| Compound | Case | Functional | Remark | A_iso(¹H) [MHz] | Principal ¹H hyperfine coupling constant of least magnitude [MHz] | ¹H A-tensor principal value (middle by absolute value) [MHz] | Largest-magnitude principal value of the ¹H hyperfine tensor [MHz] |
|---|---|---|---|---|---|---|---|
| a-InGaZnO4 (low density, 4.75 g/cc) | H atom (neighbours Zn at 1.74 Å (which has 3 O); nearest O at 2.33 and 2.54 Å) with the most spin in its sphere at interstitial H (charge 0; as H on metal; nearest metals Zn at 1.7 Å, In at 2.6 Å, In at 2.8 Å, In at 3.0 Å and Ga at 3.2 Å) | LAK on r²SCAN geometries | a learned potential made the glass; the structure isn't a minimum in HSE06; this form is never the stable one in HSE06 | 996 | 993 | 997 | 998 |